When NaZnP [P4/nmm] is calculated with a calculation of effective masses (r2SCAN on HSE06's structure, without spin-orbit coupling), the avg. m<sub>h</sub>* is 0.47 mₑ, the conduction-band density of states effective mass is 0.51 mₑ, the lightest principal electron mass is 0.19 mₑ, the electron effective mass in the heaviest direction is 4.62 mₑ, the energy separation to the next conduction band at the CBM is 0.46 eV and the hole density-of-states effective mass is 2.04 mₑ.
We ran r2SCAN+rVV10, averaged at 300 K on monoclinic KSbSe<sub>2</sub> [C2/c] and found that its avg. m<sub>h</sub>* is 0.995 mₑ.